Task: estimate the DFT (r2SCAN) result for BaZrO3 (space group Pm-3m) (cubic perovskite structure, in tension along [111], other stresses relaxed).
Answer: interatomic distance of the most elongated Ba-O neighbor pair at 0% strain in tension 2.974 angstrom, interatomic distance of the most elongated Ba-O neighbor pair at 1% strain in tension 2.991 angstrom, interatomic distance of the most elongated Ba-O neighbor pair at 2.5% strain in tension 3.017 angstrom and interatomic distance of the most elongated Ba-O neighbor pair at 5% strain in tension 3.062 angstrom